According to rev-vdW-DF2//r2SCAN+rVV10, the reaction Hf(NMe2)4 → Hf(NMe2)3* + NMe2* (Hf(NMe2)4 = tetrakis(dimethylamido)hafnium) at a full inhibitor layer of acetic acid (bound by AcOH + OH* → C2H3O2* + H2O; 4.1 per nm²), less one molecule per cell, on amorphous MoO3 with 4.1 OH per nm² (a model of molybdenum's native oxide) (1.46 nm² cell) (remark: not checked against measurements; a structure isn't fully relaxed; from a constrained structure, not a true saddle; one patch of a glass that a learned potential made; the reference layer relaxed to a lower form) has a ΔE$_{TS}$, inhibited minus uninhibited surface, each at its best site of -0.05 eV.
At the rev-vdW-DF2//r2SCAN+rVV10 level, the reaction O-H* + MoF6 → O-MoF5* + HF at a full inhibitor layer of bis(dimethylamino)dimethylsilane (bound by SiMe2(NMe2)2 + H* → SiC4H12N* + C2H7N; 1.8 per nm²) on amorphous Al$_{2}$O$_{3}$ surface with an OH density of 7.2 nm⁻² (slab cell with a surface area of 1.11 nm²) (remark: not checked against measurements; one patch of a glass that a learned potential made; the slab has a lower form; the top may be a constrained point on the way into the layer) shows a ΔE$_{TS}$, inhibited minus uninhibited surface, each at its best site of 0.52 eV.